Simulation summary

## epsilon-TaN (P-62m, #189)
r2SCAN results
ΔH_f: -1.36 eV per atom
experimental value: TaN (hexagonal): formation enthalpy -252.5 kJ/mol